Calculated properties

r²SCAN predicts that triclinic Pt6Ag3AuCu4 (space group P1) has a mean nearest-neighbour (NN) distance of gold for a coordination number of 12 of 2.788 Å.
r²SCAN predicts that a (010) slab of orthorhombic Mg3PtPd (space group Cmcm) (slab thickness = 15.9 Å) has a calculated energy gap of 0.0 eV.
PBEsol+SOC predicts that a Nb dopant on a U site (Nb_{U}) in AlB2-type UB2 (1/12 substitution) has a density of states within about 0.4 eV of the Fermi energy of 0.977 states/eV per atom.
r²SCAN predicts that a Fe dopant on a Co site (Fe_{Co}) (site 6 of 6) in trigonal Co3Pd2 (space group P3m1) (16.7% Fe doping) has a density of states within about 0.4 eV of the Fermi energy of 0.740 states/eV per atom, a spin polarization near the Fermi level of -64.18 %, a total spin magnetic moment of the cell of 13.82 μ_B and a maximum spin magnetic moment on a single atom of 3.199 μ_B.